DFT results

crystal	symmetry	case	theory	remark	result
corundum (Al2O3)	-	F dopant on an O site neighboring a F dopant on an O site (F_O–F_O), charge -1, spin 1/2, about C1 symmetry, nucleus: O with 4 Al at 1.80 to 2.06 Å, 2.97 Å from the atom with the most spin	DD-PBE0 on HSE06 geometries	this charge is never the stable one	Fermi contact hyperfine coupling a_iso of ¹⁷O -86.7 MHz; ¹⁷O dipolar hyperfine coupling T (A∥ = a_iso + 2T) -8.17 MHz; atomic spin population (Voronoi partitioning) 0.065 electrons
polar orthorhombic HfO2	Pca21	La dopant on a Hf site neighboring a Zr dopant on a Hf site (La_Hf–Zr_Hf), charge 0, spin 1/2, about C1 symmetry, nucleus: O with 1 O at 2.08 Å, 2 Hf at 2.09 to 2.10 Å and 1 La at 2.32 Å, with the most spin	DD-PBE0 on HSE06 geometries	a lower, rearranged state exists; the electron may be partly the host's own	Fermi contact hyperfine coupling a_iso of ¹⁷O -53.9 MHz; ¹⁷O dipolar hyperfine coupling T (A∥ = a_iso + 2T) -85.8 MHz; ¹⁷O quadrupole coupling constant -8.82 MHz; atomic spin population (Voronoi partitioning) 0.519 electrons
monoclinic ZrO2	P21/c	Ga dopant on a Zr site neighboring a Ti dopant on a Zr site (Ga_Zr–Ti_Zr), charge 0, spin 1/2, about C1 symmetry, nucleus: O with 1 Ga at 1.92 Å, 1 Ti at 2.02 Å and 1 Zr at 2.13 Å, 2.49 Å from the atom with the most spin	r2SCAN on HSE06 geometries	a lower, rearranged state exists; in a test radical the isotropic part was over 25% off the all-electron value	Fermi contact hyperfine coupling a_iso of ¹⁷O -16.7 MHz; ¹⁷O dipolar hyperfine coupling T (A∥ = a_iso + 2T) -11.2 MHz